## TmZr$_{3}$ [Pm$\bar{3}$m]
DFT (r2SCAN) results
volume per atom: 24.6 Å³ per atom

## LiLaMg2 [P4/nmm]
DFT (r2SCAN) results
volume per atom: 25.7 Å³ per atom

## Cs2CuSbSe4 [Fddd]
DFT (r2SCAN) results
volume per atom: 35.1 Å³ per atom

## Sr$_{7}$LaV$_{4}$O$_{16}$ [P4mm]
DFT (r2SCAN) results
volume per atom: 13.2 Å³ per atom